Calculated properties

* HfIrMgNi (space group F-43m): r2SCAN meta-GGA calculated E_g 0.0 eV
* La2CoCrO6 (space group P21/c): r²SCAN+U calculated E_g 1.6 eV
* Br2F5 (space group P-1): HSE06 hybrid DFT calculated E_g 2.5 eV
* LiMoO4Ti (space group Cmcm): HSE06 hybrid DFT calculated E_g 2.9 eV
* BiCa3O14Ru4 (space group R-3m): HSE06 hybrid DFT calculated E_g 0.8 eV
* Al5Ca2Zn3 (space group P-4m2): r2SCAN meta-GGA calculated E_g 0.0 eV
* AgKORb2 (space group P4/mmm): HSE06 hybrid DFT calculated E_g 1.1 eV
* In12Ga4Ir2O15 (space group Pnn2): HSE06 hybrid DFT calculated E_g 2.4 eV
* BrI3PdRb2 (space group Amm2): r²SCAN+rVV10 calculated E_g 1.1 eV
* Rb3Mo2Cl9 (space group P63/mmc): HSE06 hybrid DFT calculated E_g 3.5 eV
* MnN2O2 (space group P2_1/m): r²SCAN+rVV10 calculated E_g 2.4 eV
* C20H14F4I2N4O2 (space group P-1): HSE06 hybrid DFT calculated E_g 4.2 eV
* Ag5Ba2LuS6 (space group C2/m): HSE06 hybrid DFT calculated E_g 2.3 eV
* Tl3Tm3NpS8 (space group R-3m): HSE06 hybrid DFT (remark: 4f levels left out) calculated E_g 1.8 eV
* GdSb2YZr2 (space group I4mm): r²SCAN+rVV10 calculated E_g 0.0 eV
* Te3ThTl2 (space group C2/m): HSE06 hybrid DFT calculated E_g 1.8 eV
* PbMn3(PO4)3 (space group Imma): HSE06 hybrid DFT calculated E_g 1.6 eV
* RhSc2Zn (space group P4/mmm): r2SCAN meta-GGA calculated E_g 0.0 eV
* C4H8CdO6 (space group P21/c): HSE06 hybrid DFT calculated E_g 6.3 eV
* CoIr3 (space group C2/m): HSE06 hybrid DFT calculated E_g 0.0 eV
* I6KLi2Sb (space group R-3): r²SCAN+rVV10 calculated E_g 2.9 eV
* CrS2 (space group R-3m): HSE06 hybrid DFT calculated E_g 0.0 eV
* AcI2LiO (space group P4/nmm): HSE06 hybrid DFT calculated E_g 4.2 eV
* CaMn2(P2O7)2 (space group P1): r²SCAN+U calculated E_g 1.7 eV